First-principles data

RbKAgP (space group Amm2), neutral Ag vacancy, 32-atom cell, from the pure elements by HSE (remark: doubtful: it includes the strain energy of another functional's geometry) -> defect formation enthalpy ΔHf 1.84 eV
V2ReMoS8 (space group #25), neutral oxygen interstitial, pure-element reservoirs, 24-atom supercell by r²SCAN+rVV10 -> defect formation enthalpy ΔHf 1.62 eV
ordered In0.5Ga0.25Al0.25P (space group #7), neutral phosphorus vacancy defect (next to 1 Ga and 3 In), pure-element reservoirs, 32-atom supercell by r²SCAN -> defect formation enthalpy ΔHf 2.47 eV
PbCd5S3Te3 (space group Cm), neutral S vacancy (site 2 of 3), 36-atom cell, from the pure elements by optPBE-vdW (remark: doubtful: it includes the strain energy of another functional's geometry) -> defect formation enthalpy ΔHf 2.71 eV
orthorhombic perovskite ScCrO3, neutral oxygen vacancy defect (site 2 of 2), pure-element reservoirs, 40-atom supercell by GGA-PBEsol (remark: not the ground state) -> defect formation enthalpy ΔHf 5.30 eV
La3SnSb2 (space group Immm), neutral Sn vacancy, 30-atom cell, from the pure elements by HSE (remark: doubtful: it includes the strain energy of another functional's geometry) -> defect formation enthalpy ΔHf 0.75 eV
Cs2Y2S3Te (space group P3m1), neutral Cs interstitial, 32-atom cell, from the pure elements by LDA (remark: doubtful: it includes the strain energy of another functional's geometry) -> defect formation enthalpy ΔHf 1.83 eV
Sr2Pd5P2 (space group #123), neutral phosphorus vacancy defect, pure-element reservoirs, 36-atom supercell by GGA-PBEsol -> defect formation enthalpy ΔHf 2.06 eV
CoPdNi2 (space group #8), neutral cobalt-on-palladium antisite, pure-element reservoirs, 36-atom supercell by r²SCAN -> defect formation enthalpy ΔHf -0.16 eV
Ba2TiNbO6 (space group #123), neutral oxygen vacancy defect (next to 2 Ti), pure-element reservoirs, 30-atom supercell by GGA-PBEsol -> defect formation enthalpy ΔHf 6.08 eV
BaSrPdAl (space group #160), neutral barium-on-strontium antisite, pure-element reservoirs, 28-atom supercell by HSE (remark: doubtful: it includes the strain energy of another functional's geometry) -> defect formation enthalpy ΔHf 0.05 eV
Cs2K2HgAs2 (space group #166), neutral potassium vacancy defect, pure-element reservoirs, 28-atom supercell by r²SCAN -> defect formation enthalpy ΔHf 1.77 eV
ScCoP (space group P31m), neutral Co vacancy, 27-atom cell, from the pure elements by SevenNet-l3i5 (machine-learned potential) -> defect formation enthalpy ΔHf 1.12 eV
Mg2Au4CuSn (space group #166), neutral gold vacancy defect (14-fold site), pure-element reservoirs, 32-atom supercell by GGA-PBEsol -> defect formation enthalpy ΔHf 0.29 eV
ZrPtSe2Te2 (space group #156), neutral selenium vacancy defect (site 3 of 4), pure-element reservoirs, 36-atom supercell by r²SCAN (remark: doubtful: it includes the strain energy of another functional's geometry) -> defect formation enthalpy ΔHf 3.36 eV
Sr4Au2N (space group #139), neutral strontium vacancy defect (10-fold site), pure-element reservoirs, 35-atom supercell by PET-OMat-S (machine-learned potential) -> defect formation enthalpy ΔHf 1.40 eV